Task: estimate the DFT-r2SCAN result for orthorhombic FeB4.
Answer: upper limit of the phonon spectrum 949 cm-1, average phonon wavenumber 549 cm-1, equivalent Debye temperature for the first phonon frequency moment 1053 K, max. phononic bandgap width 136 cm-1, zero-point energy (ZPE) 102.0 meV/atom and constant-volume specific heat capacity at 298 K 0.733 J/(g K)